Calculated properties

BaAg3Ga (space group I4mm) | OFR2 | energy of formation: -0.2 eV/atom
RbCuTe (space group P-6m2, #187) | PET-OMat-S (machine-learned potential) | bulk modulus: 26 GPa
LaO2 (space group I4/mmm), on the lattice of LaN2 | DFT-PBEsol | resistivity times mean free path, ρλ (in the basal plane): 618.3 10⁻¹⁶ Ω m² | resistivity times mean free path, ρλ (along c): 4.447 10⁻¹⁶ Ω m²
SrLaNS (space group R3m, #160) | r2SCANh | theoretical smallest direct gap: 2.615 eV
MgAg2GeSe4 (space group I-4), +1.6% uniaxial strain along [100] | DFT (LDA) | volume: 25 Å³/atom
MgAu2Sn (space group P4/mmm, #123) | hybrid DFT (HSE06) | volume: 19 Å³/atom
HgSn4SeTe4 (space group I4mm, #107), with the lattice vectors of PbSn4SeTe4 | PET-OMAD-S (machine-learned potential) | lowest optical phonon at the zone centre (negative if imaginary): -65.84 cm⁻¹
MgSnO2 (space group I4mm, #107), under biaxial strain of +0.5% in the (100) plane | PET-OMat-S+D3(BJ) (machine-learned potential) (remark: without LO-TO splitting) | top optical phonon: 568 cm-1